Simulation summary

Crystal & System & Functional & Nearest surface Si distance from adsorbate C [Å] & Internal C-H bond length of the adsorbate [Å] & Adsorbate C–C bond length [Å] \\
\hline
CHCHCH on Si-terminated CoSi$_2$(111) with 16.1 preadsorbed Si atoms per nm² & 1.12 nm² cell & rev-vdW-DF2 & 1.84 & 1.10 & 1.40 \\